r²SCAN shifted to the HSE06 gap predicts that akdalaite (Al5O7(OH)) has a static index of refraction (electronic only) of 1.69, an optical permittivity ε_opt of 2.86, an index of refraction n for 589 nm light of 1.70, a long-wavelength refractive-index anisotropy of 0.005, a 589 nm birefringence of 0.005 and a Vd of 87.
r²SCAN+U shifted to the HSE06 gap gives triclinic Ti5O8 (P1, no. 1) a static index of refraction (electronic only) of 2.59, an optical permittivity ε_opt of 6.70, an index of refraction n for 589 nm light of 2.96, a long-wavelength refractive-index anisotropy of 0.209, a 589 nm birefringence of 0.555 and an energy at which direct absorption first reaches 1 per micrometre of 1.52 eV.